Simulation summary

* KRbZrClI3Br2 [#1]: optB86b-vdW electron effective mass m* 1.35 mₑ
* Ag2GeS2Se [#36]: v2-sregTM electron effective mass m* 0.13 mₑ
* YTeH [P-6m2]: r2SCAN+rVV10 (remark: doubtful) electron effective mass m* 0.35 mₑ
* Cs2Ca2AsSb [#99]: DFT (PBEsol) electron effective mass m* 0.22 mₑ
* Sn2PbO6 [#8]: hybrid DFT (HSE06) electron effective mass m* 0.24 mₑ
* MgCu2SiS2Se2 [#42]: mBJ electron effective mass m* 0.30 mₑ
* LuRhH6 [#166]: DFT (r2SCAN) electron effective mass m* 0.50 mₑ
* RbLiSO4 [#216]: DFT (PBEsol) electron effective mass m* 0.60 mₑ
* LaYO2H2 [#115], (1,1) superlattice: HSE12 electron effective mass m* 0.58 mₑ
* MgCdSeTe [R3m]: DFT (r2SCAN) electron effective mass m* 0.16 mₑ
* GaAlBP3 [#156]: DFT (r2SCAN) electron effective mass m* 0.43 mₑ
* VAsO5 [#129]: PBEsol+U+D3(BJ)-ATM electron effective mass m* 1.51 mₑ
* KAuH2 [#71]: vdW-DF-cx electron effective mass m* 0.35 mₑ
* Sc6YInO12 [#148]: rVV10 electron effective mass m* 2.37 mₑ
* YScIn2N4 [#12]: DFT (r2SCAN) electron effective mass m* 0.22 mₑ
* CsCuClBr [#63]: AM05 electron effective mass m* 0.32 mₑ